{"compound": "orthorhombic Zr₂VC₃", "space_group": "Immm, no. 71", "method": "r²SCAN", "modulus of rigidity [GPa]": 175, "Young's modulus [GPa]": 424}
{"compound": "tetragonal CdGa₂GeN₄", "space_group": "I4̄2m, no. 121", "method": "AFQMC on cohesion (against r2SCAN)", "AFQMC correction to the cohesive energy [eV/atom]": 0.10}
{"compound": "tetragonal MgTiNi", "space_group": "P4/nmm, no. 129", "method": "r²SCAN", "atomic volume [Å³/atom]": 15.7}
{"compound": "spinel ZnIn₂O₄", "space_group": "Fd3̄m, no. 227", "method": "DD-RSH-CAM with spin-orbit coupling", "computed difference between the lowest direct and fundamental band gaps (E_dir − E_g) in DD-RSH-CAM [eV]": 0.02}
{"compound": "cubic MgSnO₃", "space_group": "Pm3̄m, no. 221", "method": "AFQMC on cohesion (with the RPA's size correction)", "AFQMC atomization energy per atom [eV/atom]": 4.35, "proportion of the cohesion energy arising from correlation effects [%]": 45.6}
{"compound": "(111)-oriented tetragonal Ta₅Ga₃ surface", "space_group": "I4/mcm, no. 140", "method": "r²SCAN", "surface energy σ [J/m^2]": 2.65}
{"compound": "CeAg8Te6", "space_group": "R-3", "method": "r2SCAN+rVV10", "modulus of rigidity [GPa]": 15.6, "Young's modulus [GPa]": 41}
{"compound": "monoclinic Li₂Cu₂ZrSe₄", "space_group": "C2/m, no. 12", "method": "r²SCAN", "atomic volume [Å³/atom]": 19.4}